We ran r2SCAN+SOC on electrons in wurtzite CdSe in P63mc and found that its Seebeck coefficient at 300 K (doping 1e+18 per cm³) is -208 μV/K and its Seebeck coefficient at 300 K (doping 1e+19 per cm³) is -69 μV/K.